Task: estimate the PBEsol result for intermetallic Lu3Ni2Au (No. 123).
Answer: ΔE_f -0.57 eV atom⁻¹

Q: What does LDA give for AuGaTe2 (P1) (remark: doubtful: it includes the strain energy of another functional's geometry)?
A: The ΔE_f is -0.11 eV atom⁻¹.

Task: estimate the rVV10 result for ordered Sn0.4Ge0.6Se0.2Te0.8 (No. 160).
Answer: ΔE_f -0.23 eV atom⁻¹

Task: estimate the SevenNet-l3i5 (machine-learned potential) result for RuLiP2O6 (No. 146) (remark: doubtful: it relaxed to a cell whose proportions differ from the given one's by over 8%).
Answer: ΔE_f -1.38 eV atom⁻¹